{"formula": "ilmenite-type LiNbO3", "case": "neutral interstitial niobium (Nb(i)), supercell size: 40 atoms", "xc": "DFT (PBE)", "net magnetic moment of the simulation cell (spin only) [Bohr magnetons]": 1, "largest on-site spin moment [Bohr magnetons]": 0.211}
{"formula": "tetragonal InGa2AsSb2", "sg": "I-4m2", "case": "cadmium at the indium position (Cd(In)), sublattice concentration 1/5", "xc": "DFT (PBE)", "remark": "doubtful: it includes the strain energy of another functional's geometry", "substitution energy E_sub [eV]": 0.43}
{"formula": "MgCdZnTe3", "sg": "P3m1", "case": "(11-20) surface, 6.8 Å film", "xc": "WC", "remark": "doubtful: it includes the strain energy of another functional's geometry", "γ_surf [J m-2]": 0.35}
{"formula": "Na8MgIn3Pb4", "sg": "P-6m2", "xc": "PET-OMAD-S (machine-learned potential)", "arithmetic mean of the Voigt and Reuss shear moduli [GPa]": 8.41, "Hill-averaged Young's modulus [GPa]": 22.10, "highest zone-center phonon frequency of the computed cell [cm^-1]": 193.8, "isotropic Poisson ratio (VRH)": 0.313, "isotropic aggregate VP [km s⁻¹]": 2.526, "isotropic aggregate VS [km s⁻¹]": 1.317}
{"formula": "Bi2InSbTe6", "case": "neutral Te vacancy (next to 1 Bi and 2 Sb) in a sheet, 20-atom cell", "xc": "PBE0@PBE", "calculated HOMO-LUMO energy gap ΔEHL [eV]": 0.923}
{"formula": "Ni4InSb", "sg": "P-6m2", "case": "(11-20) surface, 6.3 Å film", "xc": "vdW-DF-cx", "density of states N(E) averaged over approximately EF ± 0.2 eV [states/eV per atom]": 0.841}
{"formula": "monoclinic ZrSnSe4", "sg": "C2/m", "case": "isolated sheet, 2 ML", "xc": "PBE+D3(BJ)", "cleavage energy [J m-2]": 0.41}
{"formula": "HfGe2", "sg": "Cmcm", "case": "(001) surface, 3.8 Å film", "xc": "DFT (PBE)", "E_vac − EF [eV]": 4.32}
{"formula": "orthorhombic CdZn2S2Se", "sg": "Imm2", "xc": "AM05", "calculated smallest direct gap [eV]": 1.463}
{"formula": "orthorhombic AlTaO4", "sg": "Pbcn", "case": "(010) face, thickness t = 11.3 Å", "xc": "DFT (PBEsol)", "mean NN distance [angstrom]": 1.838, "separation of the film's two opposite outermost atomic planes [angstrom]": 10.07, "minimum atomic pair distance r_min [angstrom]": 1.772}
{"formula": "Ga2InPAs2", "sg": "I-4m2", "case": "(100) surface, 8.1 Å film", "xc": "PET-OMAD-S (machine-learned potential)", "γ_surf [J m-2]": 0.63}
{"formula": "hexagonal Nb3CN2", "sg": "P-6m2", "case": "oxygen at the carbon position (O(C)), sublattice concentration 1/4", "xc": "DFT (PBE)", "density of states N(E) averaged over approximately EF ± 0.4 eV [states/eV per atom]": 0.277}
{"formula": "3R-ZrCl2", "xc": "HSE06@PBE", "calculated smallest direct gap [eV]": 2.068}
{"formula": "HfSnO4", "sg": "P21/m", "case": "neutral O vacancy (next to 3 Sn), 24-atom cell, from the pure elements", "xc": "DFT-LDA", "E_f [eV]": 4.00}
{"formula": "HfZrSi2", "sg": "Pmc21", "case": "(010) surface, 10.6 Å film", "xc": "DFT (PBE)", "E_vac − EF [eV]": 3.87}
{"formula": "monoclinic SnPbSi4C3Ge3", "sg": "Cm", "xc": "DFT (PBEsol)", "density of states N(E) averaged over approximately EF ± 0.4 eV [states/eV per atom]": 0.294}